When an adlayer of TiCp on Si-terminated TiSi(210) (axes b < c < a) (cell cross-section 1.95 nm^2) is calculated with rev-vdW-DF2 (remark: not checked against measurements; at best metastable in rev-vdW-DF2), the mean formation energy per adsorbate (4.6 per nm², against Ti(s), CH4(g) and H2(g)) is 4.55 eV.
We ran r²SCAN+rVV10//rev-vdW-DF2 on the Al-terminated (110) facet of γ-phase TiAl with adsorbed Ti atoms (cell cross-section 1.37 nm^2) (remark: not checked against measurements; the slab's lower magnetic state isn't used) and found that its mean formation energy per adsorbate (17.5 per nm², against Ti(s)) is 0.12 eV and its mean formation energy per adsorbate (19.0 per nm², against Ti(s)) is 0.15 eV.